Formula & Space group & Case & Method & Result \\
\hline
Ga1 Mg1 N1 & P4/nmm & (100)-oriented surface, 6.3 Å film & PBEsol & surface energy 1.43 J/m2 \\
ordered Mo$_{0.75}$W$_{0.25}$Si$_{2}$ & Immm & - & PBEsol & lattice constant a 4.520 Å; lattice constant b 7.821 Å; lattice constant c 9.038 Å; density 7.239 g/cm³; mean distance to the nearest neighbour 2.586 Å; shortest distance between two atoms 2.574 Å \\